formula  symmetry  case  functional  remark  theoretical band gap [eV]  experimental value
Co3Cu4  R3m  -  GGA-PBEsol  -  0.00  -
InGaAl3Sb5  Cm  (010) surface, film 6.6 angstroms in thickness  r²SCAN  -  0.36  -
VCu5  P2/m  -  LAK  -  0.00  -
Ta8Pt  Fmmm  -  HSE03  -  0.00  -
CaMnFeGe2  I-4m2  (100) surface, film 5.8 angstroms in thickness  GGA-PBEsol  -  0.00  -
W3Te4  R-3  (0001) surface, film 7.8 angstroms in thickness  HSE12+SOC  -  0.35  -
AgZn4  I4/mmm  (101) surface, 8.2 Å film  HSE12  -  0.00  -
ErTiSi  P4/nmm  (100) surface, film 4.0 angstroms in thickness  PBEsol+DMFT  4f levels left out  0.00  -
NbW2Mo8  C2/m  (100) surface, 11.2 Å film  r2SCAN+SOC  -  0.00  -
Sr2SI2  C2/m  -  HSE06+D3(BJ)  -  3.85  -
BeZn2TeSe2  Cm  -  PBE0+SOC  -  2.80  -
Ba3Ga2Si4  C2/m  -  GGA-PBEsol  -  0.00  -
ceria (CeO2)  Fm-3m  (111) surface, film 15.6 angstroms in thickness  HSE  -  3.57  bulk CeO2 (Fm-3m): band gap 3.19 eV
RhCoP  P4/nmm  (100) surface, 14.0 Å film  r2SCAN+rVV10  -  0.00  -
Zr3C2N  -  film with its surfaces parallel to the (10-10) planes, ~8 Å thick ({211} of the parent cubic lattice)  HSE  -  0.00  -
RhSn2  Fm-3m  (311) surface, 11.4 Å film  HSE  -  0.00  bulk RhSn2 (C16, I4/mcm): band gap 0 eV (a metal, no gap)
CrCuAl  P4/nmm  (101) surface, 8.3 Å film  HSE  -  0.00  -
MgRh4Zn3  R-3m  (11-20) surface, film 4.2 angstroms in thickness  HSE  -  0.00  -
CaBiO2I  I4mm  (100) surface, film 8.0 angstroms in thickness  HISS+SOC  -  2.86  -
Ba5Mg  C2/m  (100) surface, 20.5 Å film  HSE  -  0.00  -
Sr2V2O7  -  film with its surfaces parallel to the (110) planes, roughly 12 angstroms thick, using the ordered phase's crystallographic axes, outermost oxygen atoms replaced by sulfur  r²SCAN  -  2.63  -
MnRu2As  Fm-3m  (110) surface, film 8.4 angstroms in thickness  GGA-PBEsol  -  0.00  -
Ti2WCu  P4/mmm  -  HSE  -  0.00  -
Cs2KRhCl6  Fm-3m  (110) surface, 14.9 Å film  HISS+SOC  -  3.94  -
W2Cr  -  film with its surfaces parallel to the (101) planes, ~12 Å thick ({310} of the parent cubic lattice)  HSE  -  0.00  -
PdCu3  P63/mmc  (10-10) surface, 9.0 Å film  HSE  -  0.00  bulk PdCu3 (Fm-3m): band gap 0 eV (a metal, no gap)
SrPtF6  R-3m  -  HSE  -  4.81  -
LiBeAs  P6_3mc  (11-20) surface, film 5.8 angstroms in thickness  EV93  -  0.61  -
IrAl3  Cmcm  (001) surface, film 16.9 angstroms in thickness  r²SCAN  -  0.00  -
CdSnSeTe  R3m  sheet, 4 layers  rev-vdW-DF2  -  0.00  -
MgY4In3  I4/mmm  (100) surface, 5.2 Å film  N12  -  0.00  -
MgIn4Ga4  I4/mmm  (001) surface, 9.4 Å film  GAM  -  0.00  -